Simulation summary

Calculations on a Si atom (in a molecule with no bond to the surface; bonded to O and 3 C) of intact adsorbed SiMe3(OMe) on a-SiO₂ functionalized with OH at 4.1 groups/nm² (surface coverage 0.69 nm⁻²) with r2SCAN ΔSCF on r2SCAN+rVV10 geometries (remark: its lab check passed, but had no case like this; one small patch, and a learned potential made the glass; the surface is metastable, as it has a lower form) yield a core-level Si 2p3/2 binding energy (from the vacuum level of the adsorbate-free surface, calibrated to one measured line) of 106.12 eV, a core-level Si 2p3/2 binding-energy shift (relative to the substrate's own line) of -2.74 eV, an initial-state part of the Si 2p3/2 shift (relative to the substrate's own line) of -2.50 eV and a final-state (screening) part of the Si 2p3/2 shift (relative to the substrate's own line) of -0.24 eV.
Calculations on the dissociation step *CCCCC → *CCC + *C2 on the (321) facet of Mo with RPBE//rev-vdW-DF2 yield an activation barrier from the adsorbed reactant of 0.57 eV.
Calculations on bis(ethylcyclopentadienyl)ruthenium adsorbed on a full inhibitor layer of aniline (bound by aniline + OH* → C6H6N* + H2O; 2.3 per nm²), less one molecule per cell, on hydroxylated monoclinic ZrO₂ (1̄11) surface with a bridging OH density of 4.5 nm⁻² (cell footprint 1.33 nm², gas pressure set to 10 Pa) with transition-state theory on ωB97M-V//r2SCAN+rVV10 (remark: not checked against measurements; with estimated vibrations) yield a log10 of the equilibrium fractional coverage by the intact molecule, ignoring reactions (250 °C) of -2.0.
With PBEsol ΔSCF on r2SCAN geometries, we obtain for P on N's site next to interstitial Ga in wurtzite GaN [P63mc] (charge +1, atom: P with 5 Ga at 2.24 to 2.32 Å, part of the defect) (remark: such values missed their lab check, which had only other elements) a core-level P 2p binding-energy shift (relative to P on Ga's site at charge +2) of -4.83 eV.
Calculations on the reaction RuO3(OH)* + H2 → RuHO2(OH)2* on Cu2O(100) with 5.6 bridging OH per nm² (a model of copper's native oxide), carrying the product of O-H* + RuO4 → O-RuO3(OH)* (1.43 nm² cell) with optB88-vdW//r2SCAN+rVV10 (remark: not checked against measurements; its electronic state is in doubt; the precursor's own reaction is doubtful) yield a reaction energy (from the separated reactants to the adsorbed products) of -0.15 eV.
With r2SCAN+rVV10//rev-vdW-DF2, we obtain for bond scission in Ta(CH₃O)₂(NH)* to give Ta(CH₃O)(NH)* and CH₃O* on the N-terminated ε-TaN(101̄1) slab (remark: the same calculation in rev-vdW-DF2 missed its lab check; an earlier saddle may be higher) an activation barrier from the adsorbed reactant of 1.34 eV.
With HSE06 ΔSCF on r2SCAN geometries, we obtain for an In atom (with a share of the trapped electrons; neighbours O at 2.06, 2.33, 2.33 and 2.45 Å; nearest metal Zn at 2.68 Å; 4.58 Å from the defect) at interstitial H (charge -1; as a hydroxyl; nearest metals Zn at 2.1 Å, Ga at 2.4 Å, In at 2.5 Å, Zn at 2.6 Å and Zn at 2.7 Å) in glassy InGaZnO₄ (remark: not checked against measurements; a learned potential made the glass; metals trap two of the electrons, and in HSE06 such forms are almost never as stable as charge +1; includes a lasting rearrangement of the glass; without the cell's charged background, about 0.2 eV higher per unit of positive charge) a core-level In 3d binding-energy shift (relative to its element's mean in the defect-free film) of -0.52 eV.
Calculations on CH₃N(CH₂)CH₂CHN(CH₃)CH₃ adsorbed on the Co/Si-terminated CoSi(100) surface with rev-vdW-DF2 yield a shortest bond from adsorbate C to surface Co of 1.97 Å, a shortest bond from adsorbate N to surface Co of 2.03 Å, a shortest bond from adsorbate C to surface Si of 1.95 Å, a longest C-N bond length within the adsorbate of 1.52 Å and a C-C bond length within the adsorbate of 1.52 Å.